orthorhombic TiRh2 (space group Cmmm) by rSCAN → density of states within about 0.2 eV of the Fermi energy 0.643 states/eV per atom